Calculated properties

PBEsol on HSE06 geometries gives a pair made of a boron-on-carbon substitution and a vacant carbon site in 4H-SiC (space group P6_3mc) (4H polytype, charge 0, spin 1/2, on the quasi-cubic site of C and the quasi-cubic site of C, about C1 symmetry, nucleus: C with 4 Si at 1.87 to 1.88 Å, 4.87 Å from the atom with the most spin) a ¹³C Fermi contact term a of 19.4 MHz, a ¹³C anisotropic hyperfine parameter b (A∥ = a + 2b) of 3.30 MHz and a spin density integrated over the atom's Voronoi cell of 0.036 electrons.
HSE gives interstitial carbon in diamond (C) (charge +1, spin 1/2, about D2 symmetry, nucleus: C with 4 C at 1.51 to 1.55 Å, 2.19 Å from the atom with the most spin, mean of 4 alike) a ¹³C Fermi contact term a of 9.94 MHz, a ¹³C anisotropic hyperfine parameter b (A∥ = a + 2b) of 0.85 MHz, a spin density integrated over the atom's Voronoi cell of 0.003 electrons and a net s-electron spin within the atom's projector augmented-wave sphere of 0.001 electrons.